{"compound": "zinc-blende GeSi", "space_group": "F-43m", "system": "C on Si's site, ordered model, neutral", "method": "r2SCAN + T-matrix and Boltzmann transport", "remark": "this method missed its lab check; the real, disordered material conducts heat much less well", "lattice thermal conductivity at 300 K for a defect concentration of 1 × 10¹⁷ cm⁻³ [W/mK]": 128, "phonon thermal conductivity at 300 K and a defect density of 1 × 10¹⁸ cm⁻³ [W/mK]": 127, "lattice thermal conductivity at 300 K for a defect concentration of 1 × 10¹⁹ cm⁻³ [W/mK]": 121, "lattice thermal conductivity at 300 K for a defect concentration of 1 × 10²⁰ cm⁻³ [W/mK]": 91.1, "lattice part of the thermal conductivity at 300 K with 1 × 10²¹ defects per cm³ [W/mK]": 46.3}
{"compound": "pristine Ru(0001) slab", "system": "gain peak (mostly the antisymmetric C-H stretch of CH3 bonded to N; the higher in wavenumber of 2 such) in the infrared difference spectrum (after less before, reacting groups only, field normal to the surface, 20 cm-1 line width) of the step Hf(NMe2)4 → Hf(NMe2)3* + NMe2*, computational cell 1.0 nm² in area", "method": "r2SCAN+rVV10", "remark": "not checked against measurements; the product may have lower forms", "IR intensity gain per cell, expressed as a single line of equal peak height [km/mol]": 3.8}
{"compound": "reaction Si(OH)3(CH2CH3) + HF → CH3(CH3) + SiF(OH)3 in aqueous solution", "system": "1 M undissociated species in pure water, implicit solvent only", "method": "LC-ωPBE-D3(BJ)/SMD//B3LYP-D4", "remark": "checked against only a few measurements; the continuum hydrates HF too weakly", "reaction Gibbs energy Δ_rG at 25 °C [kJ mol⁻¹]": -134.8}
{"compound": "the reaction Al(CH3)F* → Al(CH3)* + F* on Al-terminated RuAl(100)", "method": "rev-vdW-DF2", "remark": "this method missed its lab check", "E_a from the adsorbed reactant [eV]": 0.85}
{"compound": "clean (110) surface of tungsten", "system": "reaction HfCl4 → HfCl3* + Cl* at a full inhibitor layer of pyridine (bound by pyridine → C5H4N* + ½ H2; 4.7 per nm²), less one molecule per cell,, supercell area 1.48 nm², p_gas = 10 Pa", "method": "transition-state theory on rev-vdW-DF2//r2SCAN+rVV10", "remark": "not checked against measurements; a higher saddle may lie on the way; the inhibitors move aside, over an unknown barrier; the product can fall back, so it assumes a further step that takes 1 s; with estimated vibrations", "log10 of the net rate per site in s⁻¹ at 150 °C, ignoring competing reactions": -16.9, "log10 of the net rate per site in s⁻¹ at 250 °C, ignoring competing reactions": -13.6, "log10 of the net rate per site in s⁻¹ at 350 °C, ignoring competing reactions": -11.3}
{"compound": "Ga(NEt2)3 adsorbed on α-cristobalite SiO2(101) with 4.9 single silanols per nm²", "system": "coverage 0.61 per nm², reacted: GaC12H31N3 (with H from the surface, on O)", "method": "HSE06-D3//r2SCAN+rVV10", "remark": "the same calculation in r2SCAN+rVV10 missed its lab check; counts from the monomer, though the vapour can be largely dimers; other products may be lower", "E_ads for reactive adsorption from the gas phase (negative if exothermic) [eV]": -2.70}
{"compound": "Ru on Ta's site in amorphous TaC", "system": "mean over sites", "method": "PBEsol on r2SCAN geometries", "remark": "not checked against measurements; a learned potential made the glass", "substitution energy with bulk Ru and bulk Ta as reference states [eV]": 1.76}
{"compound": "platinum (Pt)", "space_group": "#225", "system": "interstitial fluorine atom (F(i)), in 1 bar HF + 1 bar H2, provided no compound precipitates", "method": "RPBE on rescaled r2SCAN geometries", "remark": "not checked against measurements; run without spin, though r2SCAN would give the crystal moments", "base-10 logarithm of the solid solubility of fluorine at 100 °C in atoms per matrix atom": -75.6, "base-10 logarithm of the solid solubility of fluorine at 400 °C in atoms per matrix atom": -43.8, "base-10 logarithm of the solid solubility of fluorine at 800 °C in atoms per matrix atom": -29.0}
{"compound": "polar Pca2_1 Hf0.5Zr0.5O2(001) slab between the Ti faces of two TiN(111) electrodes shorted together", "system": "8 cation planes thick, ordered alloy, rock-salt TiN strained to fit the film, abrupt single-domain model, polarization counted from cubic fluorite, with 1 O added for each outermost cation at its top interface, at the bottom electrode", "method": "TASK on r2SCAN+rVV10 geometries", "remark": "the same calculation in r2SCAN+rVV10 missed its lab check; a band edge is near the Fermi level in r2SCAN+rVV10, so carriers may spill into the film; includes any change in the interface's bonding", "Φ_n(P away from electrode) − Φ_n(P toward electrode) [eV]": 0.48}
{"compound": "gallium nitride (GaN)", "system": "complex formed by arsenic on the nitrogen site and a gallium vacancy (AsN–VGa), most stable configuration of each charge state", "method": "DD-r2SCAN", "remark": "not checked against measurements", "P_min (q = -2, E_F at VBM), lowest principal value of the elastic dipole tensor P_ij (P > 0 for expansion) [eV]": 2.5, "elastic dipole P_mid (intermediate eigenvalue, positive for outward expansion of the crystal), charge -2, E_F = VBM [eV]": 13.2, "highest principal component of the elastic dipole tensor, P_max (charge state -2, Fermi level at the valence band maximum, positive for expansion of the host) [eV]": 21.6}
{"compound": "pristine copper (111) substrate", "system": "N atom (in C6H15InN; bonded to 3 C, and to Cu of the surface) of reacted (3-dimethylaminopropyl)dimethylindium (split into C6H15InN (on Cu) and CH3 (on Cu)), surface coverage 1.14 nm⁻²", "method": "RPBE ΔSCF on r2SCAN+rVV10 geometries", "remark": "not checked against measurements; other products may be lower", "core-level N 1s binding-energy shift (relative to N bonded to 3 C and In in gaseous InMe2(dmp), after adding the adsorbate-free surface's work function) [eV]": -0.97}
{"compound": "CoZn13", "space_group": "#12", "system": "r2SCAN-optimized geometry, lattice parameters a > b > c", "method": "GGA-PBEsol", "Fermi velocity averaged over the Fermi surface [×10⁵ m/s]": 8.88}